First-principles data

According to ωB97X-D3(BJ), the gas-phase ligand exchange Ni(CH2CHCH2)2 + Ga(CH3)3 → Ni(CH2CHCH2)(CH3) + Ga(CH2CHCH2)(CH3)2 has a length of the newly formed Ni–C bond in the first product of 1.89 angstrom, a MBO of the newly formed Ni–C bond in product 1 of 0.93, a Hirshfeld partial charge on the Ni atom of the first product of 0.18 e, a Ga–C internuclear separation for the new bond in the second-listed product of 1.99 angstrom, a Mayer bond order of the second product's new gallium–carbon bond of 1.19 and a Ga Hirshfeld charge (product 2) of 0.48 e.
According to ωB97X-V, the transition state of the gas-phase ligand exchange Ni(CH2CHCH2)2 + SiH3N(CH3)2 → Ni(CH2CHCH2)(N(CH3)2) + SiH3CH2CHCH2 (singlet path, step 2 of 2) has an interatomic distance R(Ni-C) for the bond cleaved during the reaction of 3.41 angstrom, a Mayer bond order of the Ni–C bond broken in the reaction of 0.05, an interatomic distance R(Si-N) for the bond cleaved during the reaction of 3.60 angstrom, a Mayer bond order of the Si–N bond broken in the reaction of 0.03, a r(Ni–N) for the bond made in the reaction of 1.76 angstrom and a bond order (Mayer) of the Ni–N bond formed on going from reactants to products of 0.89.
According to ωB97X-D3(BJ), the transition state of the gas-phase ligand exchange Ni(CH2CHCH2)Cp + SiH(CH3)3 → NiHCp + Si(CH2CHCH2)(CH3)3 (triplet pathway) has a r(Ni–C) for the bond being broken of 2.13 angstrom, a Ni-C Mayer bond order (breaking bond) of 1.01, a r(Si–H) for the bond being broken of 1.92 angstrom, a Si-H Mayer bond order (breaking bond) of 0.33, a length of the forming Ni–H bond of 1.57 angstrom and a forming-bond Ni-H Mayer BO of 0.61.
According to ωB97X-D3(BJ), the transition state of the gas-phase protolysis Ni(CH2CHCH2)Cp + PH3 → Ni(CH2CHCH2)(PH2) + CpH (singlet reaction channel) has a r(Ni–C) for the bond being broken of 2.12 angstrom, a Ni-C Mayer bond order (breaking bond) of 0.71, a r(H–P) for the bond being broken of 1.72 angstrom, a H-P Mayer bond order (breaking bond) of 0.45, a length of the forming Ni–P bond of 2.16 angstrom and a forming-bond Ni-P Mayer BO of 0.81.